Simulation summary

Q: What does rVV10 give for hexagonal molybdenum(IV) telluride (+6.75% [1-100]/[0001] shear strain)?
A: The energy relative to the unstrained cell is 5.234 meV/atom and the shear stress is 0.699 GPa.

Task: estimate the r2SCAN result for Hg2Zn2S3Te (R3m) (-0.5% biaxial strain in the (11-20) plane).
Answer: energy relative to the unstrained cell 0.314 meV/atom and mean in-plane stress, positive in tension -0.430 GPa

Q: What does SevenNet-0 (machine-learned potential) give for In2GaAs3 (C2/m, No. 12) ((001) in-plane biaxial strain of +2%) (remark: doubtful: this method may have relaxed the cell to another structure than the given one)?
A: The energy relative to the unstrained cell is 3.937 meV/atom and the mean in-plane stress, positive in tension is 1.316 GPa.

Task: estimate the PET-OMAD-S (machine-learned potential) result for RhPd8 (I4/mmm, No. 139) ((001) in-plane biaxial strain of +1.5%).
Answer: energy relative to the unstrained cell 2.464 meV/atom and mean in-plane stress, positive in tension 1.787 GPa